Within DFT-r2SCAN, the (100) surface plane of La2Si3N4O3 [P-421m, tetragonal] (3.9 Å thick film) (remark: doubtful: it includes the strain energy of another functional's geometry) is found to have a surface energy σ of 1.73 J/m2.

The (100) surface plane of BaPtSi3 [I4mm, tetragonal] (8.8 Å thick film) was studied in DFT-PBEsol, where its surface energy σ equals 0.97 J/m2.

The (11-20) surface of InGa2Al2As5 [R3m] (4.0 Å film) was studied in DFT (LDA), where its surface energy σ equals 0.65 J/m2.

Within PET-MAD-S 1.6 (machine-learned potential), the (010) surface plane of C54 TiSi2 [Fddd, orthorhombic] (10.2 Å thick film) is found to have a surface energy σ of 2.03 J/m2.

Within DFT-PBEsol, the (11-20) surface plane of LaYO3 [P-3m1, trigonal] (7.6 Å thick film) is found to have a surface energy σ of 1.18 J/m2.

The (010) surface of Bi4S3Te3 [Cm] (8.4 Å film) was studied in DFT-PBEsol, where its surface energy σ equals 0.41 J/m2.

Within PBE+D3, the (11-20) surface plane of rhombohedral perovskite LaAlO3 (10.7 Å thick film) (remark: doubtful: it includes the strain energy of another functional's geometry) is found to have a surface energy σ of 1.67 J/m2.

Within DFT (LDA), the (100) surface of TaRuO4 [Cmmm] (9.6 Å film) is found to have a surface energy σ of 1.68 J/m2.

The (100) surface plane of NbNiAl2 [I-4m2, tetragonal] (9.4 Å thick film) was studied in DFT-PBEsol, where its surface energy σ equals 2.01 J/m2.

The (10-11) surface of Gd2O2Se [P-3m1] (12.0 Å film) was studied in SevenNet-0 (machine-learned potential), where its surface energy σ equals 1.15 J/m2.

Within DFT-PBEsol, the (100) surface plane of In2GaAs3 [I-4m2, tetragonal] (8.4 Å thick film) is found to have a surface energy σ of 0.58 J/m2.

The (010) surface plane of Hg2ZnTe3 [Imm2, orthorhombic] (13.8 Å thick film) was studied in PBE+D3, where its surface energy σ equals 0.34 J/m2.

The (10-10) surface of RuAl2 [P-3m1] (4.9 Å film) was studied in DFT-r2SCAN (remark: doubtful: it includes the strain energy of another functional's geometry), where its surface energy σ equals 1.64 J/m2.

The (111) surface of Mn3Ge [Pm-3m] (8.3 Å film) was studied in DFT-PBEsol, where its surface energy σ equals 2.11 J/m2.

The (100) surface of MgZn4S5 [I-4] (8.6 Å film) was studied in DFT-PBEsol, where its surface energy σ equals 1.00 J/m2.

Within DFT-PBEsol, the (111) surface plane of Cs2GeI6 [Fm-3m, cubic] (6.5 Å thick film) is found to have a surface energy σ of 0.07 J/m2.